Simulation summary

Crystal; Space group; System; Functional; Result
KGeB3; R-3m; temperature: 300; Boltzmann equation in r2SCAN; "directionally averaged lattice thermal conductivity κL at 300 K from the r2SCAN phonon BTE 26.72 W m-1 K-1; lattice thermal conductivity along the least conductive direction at 300 K (r2SCAN) 15.4 W m-1 K-1; max/min LTC anisotropy at 300 K (DFT-r2SCAN + BTE) 2.10; r2SCAN BTE mode-averaged phonon linewidth normalized by frequency at 300 K 0.48 %; ratio of coherence conductivity κc to total lattice thermal conductivity κL at 300 K (BTE with the r2SCAN functional) 0.62 %"
Al6Sb4Te3; Imm2; temperature: 300; Boltzmann equation in r2SCAN+rVV10; "directionally averaged lattice thermal conductivity κL at 300 K from the r2SCAN phonon BTE 5.27 W m-1 K-1; lattice thermal conductivity along the least conductive direction at 300 K (dispersion-corrected r2SCAN) 2.19 W m-1 K-1; r2SCAN+rVV10 anisotropy ratio (max/min) of the lattice thermal conductivity at 300 K 4.6; r2SCAN+vdW average phonon linewidth-to-frequency ratio at 300 K 0.5 %; ratio of coherence conductivity κc to total lattice thermal conductivity κL at 300 K (BTE with the r2SCAN functional) 2.01 %"
CuHgZnAlSe4; I-4; temperature: 300; Boltzmann equation in r2SCAN; "directionally averaged lattice thermal conductivity κL at 300 K from the r2SCAN phonon BTE 2.20 W m-1 K-1; smallest principal value of the lattice thermal conductivity tensor at 300 K from the Boltzmann transport equation with r²SCAN 1.84 W m-1 K-1; max/min LTC anisotropy at 300 K (DFT-r2SCAN + BTE) 1.29; r2SCAN average phonon linewidth-to-frequency ratio at 300 K 3.2 %; ratio of coherence conductivity κc to total lattice thermal conductivity κL at 300 K (BTE with the r2SCAN functional) 4.65 %"
ordered Ge3Sb1.5As0.5; Pm; temperature: 300; Boltzmann equation in r2SCAN+rVV10; "directionally averaged lattice thermal conductivity κL at 300 K from the r2SCAN phonon BTE 10.50 W m-1 K-1; lattice thermal conductivity along the least conductive direction at 300 K (dispersion-corrected r2SCAN) 1.78 W m-1 K-1; max/min LTC anisotropy at 300 K (DFT-r2SCAN + BTE) 11.27; r2SCAN+vdW average phonon linewidth-to-frequency ratio at 300 K 0.5 %; ratio of coherence conductivity κc to total lattice thermal conductivity κL at 300 K (BTE with the r2SCAN functional) 0.44 %"